DFT results

| Formula | Space group | Case | Theory | Atomic volume [Å³/atom] |
|---|---|---|---|---|
| RuO4 (ruthenium oxide) | C2/c | P = 2 GPa | r2SCAN+D3(BJ) | 13.3 |